Computed values

Compound	Space group	Functional	Result
Pt3TeS2Se3	No. 8	r²SCAN+D3(BJ)	cell length a 12.36 angstrom; cell length b 3.721 angstrom; c 8.306 angstrom; theoretical density 8.895 g cm⁻³; mean distance to the closest neighbouring atom 2.471 angstrom; cell angle beta (conventional cell) 97.84 degrees
Pb3SSe2	No. 15	r2SCAN	cell length a 7.493 angstrom; cell length b 12.96 angstrom; c 7.489 angstrom